Simulation summary

When ordered Ni4Sn0.5Ge0.5 (space group C2/m, No. 12) is calculated with DFT (r2SCAN), the mean distance d_avg of the 11 nearest atoms from the Ni site is 2.538 Å.